Calculated properties

* methylated a-SiO₂ slab modeling SiOCH, bearing 2.8 Si-CH₃ groups and 1.4 OH groups per nm², reaction O-H* + Ru(EtCp)2 → O-Ru(EtCp)* + EtCpH (Ru(EtCp)2 = bis(ethylcyclopentadienyl)ruthenium) at a full inhibitor layer of (3-aminopropyl)triethoxysilane (bound by APTES + H* → SiC7H18NO2* + C2H6O; 0.7 per nm²), supercell area 1.45 nm², p_gas = 10 Pa: transition-state theory on optB88-vdW//r²SCAN+rVV10 (remark: not checked against measurements; one patch of a glass that a learned potential made; the slab may have a lower form; with estimated vibrations) log10(k/s⁻¹) from the adsorbed state at 250 °C -10.7
* pristine Pt(111), reaction Hf(NMe2)4 → C8H23HfN4* + H* (by C-H scission; Hf(NMe2)4 = tetrakis(dimethylamido)hafnium) at a full inhibitor layer of acetic acid (bound by AcOH → C2H3O2* + ½ H2; 7.2 per nm²), 1.67 nm² of surface per supercell: rev-vdW-DF2//r²SCAN+rVV10 (remark: not checked against measurements; an inhibitor lifts off the surface, over an unknown barrier; an unconfirmed saddle; includes a rearrangement of the surface; the inhibitors move aside, over an unknown barrier) transition-state level, with the zero of energy at the separated reactants 0.43 eV, ΔE‡ (from the adsorbed state) 0.89 eV, shift of the transition-state energy by the inhibitor, inhibited less uninhibited surface, each at its best site 3.19 eV
* bare TiN(100), reaction [CH3O]* + Ru(chd)(CO)3 → [CH3O]Ru(chd)(CO)2* + CO (Ru(chd)(CO)3 = tricarbonyl(1,3-cyclohexadiene)ruthenium) at a full inhibitor layer of trimethoxy(propyl)silane (bound by Si(nPr)(OMe)3 → SiC5H13O2* + CH3O*; 1.7 per nm²), less one molecule per cell,, 1.78 nm² cell, gas at 10 Pa: transition-state theory on r²SCAN+rVV10 (remark: not checked against measurements; a spectator ligand has slipped on or left its metal; with estimated vibrations) log10 of the pre-exponential factor for the reaction from the adsorbed state in s⁻¹ at 250 °C 13.1, log10(k/s⁻¹) from the adsorbed state at 250 °C -15.7
* amorphous Al₂O₃ with 7.2 OH/nm², reaction [C4H10O3P]* + Mo(PhEt)2 → [C4H10O3P]Mo(PhEt)* + PhEt (Mo(PhEt)2 = bis(ethylbenzene)molybdenum) at a full inhibitor layer of butylphosphonic acid (bound by BuPO3H2 + OH* → PC4H10O3* + H2O; 5.4 per nm²), less one molecule per cell,, supercell area 1.11 nm², p_gas = 10 Pa: transition-state theory on rev-vdW-DF2//r²SCAN+rVV10 (remark: not checked against measurements; crowded by its periodic images; from a constrained structure, not a true saddle; one patch of a glass that a learned potential made; the products lie above the transition state; the reference layer relaxed to a lower form; the separated products may be too high; the slab has a lower form; with estimated vibrations) log10 of the site-normalised net rate (s⁻¹) at 150 °C, parallel reactions not considered -24.8
* non-crystalline Si₃N₄ with areal densities of 4.3 F and 4.3 NH per square nanometre, reaction N-H* + RuCp2 → N-Ru(C5H5)* + CpH (RuCp2 = bis(cyclopentadienyl)ruthenium), supercell area 1.16 nm², p_gas = 10 Pa: transition-state theory on rev-vdW-DF2//r²SCAN+rVV10 (remark: this method missed its lab check on sticking probabilities; a higher saddle may lie on the way; its edge-sharing tetrahedra may be unusually reactive; one patch of a glass that a learned potential made; the slab has a lower form) activation energy of the reaction from the adsorbed state, from the local Arrhenius slope at 250 °C 2.29 eV, log10(k/s⁻¹) from the adsorbed state at 250 °C -9.2, log10 of the back-reaction rate constant in s⁻¹ at 250 °C 4.8, log10 of the gross forward rate per site in s⁻¹ at 250 °C, not corrected for the reverse reaction -16.9
* amorphous HfO₂ with 6.7 OH/nm², reaction O-H* + SiMe2(nOct)(NMe2) → O-SiMe2(nOct)* + HNMe2 (SiMe2(nOct)(NMe2) = (dimethylamino)dimethyl(octyl)silane), supercell area 2.39 nm², p_gas = 10 Pa: transition-state theory on HSE06-D3(BJ)//r²SCAN+rVV10 (remark: r2SCAN+rVV10 missed its lab check on sticking probabilities; a lower path may exist; one patch of a glass that a learned potential made) log10 of the back-reaction rate constant in s⁻¹ at 250 °C -6.3, decadic logarithm of the reaction probability per incident molecule at 250 °C -7.9
* pristine Co(0001), reaction Ru(acac)2(CO)2 → Ru(acac)(CO)2* + acac* (Ru(acac)2(CO)2 = bis(acetylacetonato)dicarbonylruthenium), 1.47 nm² of surface per supercell: r²SCAN+rVV10 Bader partial charge on the reacting Ru atom in the transition-state structure 0.91 e
* pristine W(110), reaction Hf(NMe2)4 → Hf(NMe2)3* + NMe2* (Hf(NMe2)4 = tetrakis(dimethylamido)hafnium) at a full inhibitor layer of aniline (bound by aniline → C6H6N* + ½ H2; 2.7 per nm²), supercell area 1.48 nm², p_gas = 10 Pa: transition-state theory on optB88-vdW//r²SCAN+rVV10 (remark: not checked against measurements; the inhibitors move aside, over an unknown barrier; with estimated vibrations) log10(k/s⁻¹) from the adsorbed state at 250 °C -9.6
* pristine Rh(111), reaction [C5H14NSi]* + Ru(EtCp)2 → EtCp* + [C5H14NSi]Ru(EtCp)* (Ru(EtCp)2 = bis(ethylcyclopentadienyl)ruthenium) at a full inhibitor layer of (dimethylamino)trimethylsilane (bound by SiMe3(NMe2) → SiC5H14N* + ½ H2; 2.0 per nm²), supercell area 0.99 nm², p_gas = 10 Pa: transition-state theory on r²SCAN+rVV10 (remark: not checked against measurements; crowded by its periodic images; from a constrained structure, not a true saddle; r2SCAN+rVV10's magnetism here may be an artefact; with estimated vibrations) log10 of the pre-exponential factor for the reaction from the adsorbed state in s⁻¹ at 250 °C 13.0, log10(k/s⁻¹) from the adsorbed state at 250 °C -45.1
* non-crystalline RuO₂ skin on Ru(0001) carrying 3.8 OH groups per nm² (native oxide of ruthenium, modelled), reaction O-H* + HfCl4 → O-HfCl3* + HCl at a full inhibitor layer of (dimethylamino)trimethylsilane (bound by SiMe3(NMe2) + H* → SiC3H9* + C2H7N; 2.5 per nm²), supercell area 1.57 nm², p_gas = 10 Pa: transition-state theory on optB88-vdW//r²SCAN+rVV10 (remark: not checked against measurements; from a constrained structure, not a true saddle; its electronic state is in doubt; one patch of a glass that a learned potential made; other bonds change too; the inhibitors move aside, over an unknown barrier; the top may be a constrained point on the way into the layer; with estimated vibrations) log10(k/s⁻¹) from the adsorbed state at 250 °C 1.1
* pristine Cu(111), reaction RuO4 → RuO4* (between the inhibitors) at a full inhibitor layer of butyltrihydroxysilane (bound by Si(nBu)(OH)3 → SiC4H11O3* + ½ H2; 5.4 per nm²), less one molecule per cell,, supercell area 1.48 nm², p_gas = 10 Pa: transition-state theory on optB88-vdW//r²SCAN+rVV10 (remark: not checked against measurements; from a constrained structure, not a true saddle; the inhibitors move aside, over an unknown barrier; the reference layer relaxed to a lower form; the top may be a constrained point on the way into the layer; with estimated vibrations) log10 of the site-normalised net rate (s⁻¹) at 150 °C, parallel reactions not considered 1.6, log10 of the site-normalised net rate (s⁻¹) at 250 °C, parallel reactions not considered -0.6, log10 of the site-normalised net rate (s⁻¹) at 350 °C, parallel reactions not considered -2.5
* OH-terminated wurtzite ZnO(0001) with a bridging hydroxyl density of 5.6 nm⁻², tricarbonyl(trimethylenemethane)ruthenium adsorbed on a full inhibitor layer of (dimethylamino)trimethylsilane (bound by SiMe3(NMe2) + H* → SiC3H9* + C2H7N; 2.8 per nm²), less one molecule per cell,, 1.44 nm² of surface per supercell: optB88-vdW//r²SCAN+rVV10 (remark: not checked against measurements; the polar slab has an unscreened field) molecular ΔE_ads (negative for binding) -0.99 eV